DFT results

a rhombohedral NiSiF6(0001) slab (space group R-3) was studied in r²SCAN+U+rVV10, where its surface energy σ equals 0.92 J m-2.
Within r²SCAN, an orthorhombic ordered Ba0.5Sr1.5GaNbO6(021) slab (space group Ibam) is found to have a surface energy σ of 1.25 J m-2.
Au (space group P4132) was studied in r²SCAN, where its magnetization M equals 0.00 Bohr magnetons per atom.
Within r²SCAN, orthorhombic Sc3Ir (space group Cmcm) is found to have an E_form of -0.63 eV/atom.
Within r²SCAN+rVV10, triclinic MoHg7As6P6O (space group P1) is found to have a largest local moment of 1.57 Bohr magnetons and a magnetization of 0.00 T.
Within r²SCAN, BaZrRuGeO (space group P4/nmm) is found to have a volume of 19.3 Å³/atom.
a trigonal CdZn2Sn3N6(11-22) slab (space group P31m) was studied in r²SCAN+rVV10, where its surface energy σ equals 1.63 J m-2.
monoclinic Cs6Cu12ScTi2Mo2ReTe8Se12S4 (space group C2) was studied in r²SCAN, where its density ρ equals 4.54 g/cm^3, its formation energy with respect to competing phases equals 104 meV/atom and its energy of cohesion equals 3.70 eV/atom.